DFT results

r2SCAN+rVV10 predicts that the band of the bend of OH bonded to Si (the higher in wavenumber of 2 such; one mode per cell) at the reacting site before the step O-Ru(C5H5)* + HCOOH → O-Ru(O2CH)* + CpH (earlier: RuCp2 binds at O-H and loses Cp as CpH) on hydroxylated (101) face of α-cristobalite SiO$_2$ with 4.9 OH nm⁻² present as single silanols (slab model with a cell area of 1.6 nm²) (remark: not checked against measurements) has an out-of-plane IR intensity per cell of 46 km/mol.